Computed values

Task: estimate the HSE06 hybrid DFT result for Mn substituting for Al in aluminium nitride (AlN) (charge +1, spin 3/2, about Cs symmetry, nucleus: Al with 4 N at 1.87 to 1.94 Å, 3.05 Å from the atom with the most spin, mean of 2 alike) (remark: the isotropic part lacks core polarization).
Answer: isotropic ²⁷Al HFCC 3.57 MHz and ²⁷Al dipolar hyperfine coupling b (A∥ = a_iso + 2b) 0.81 MHz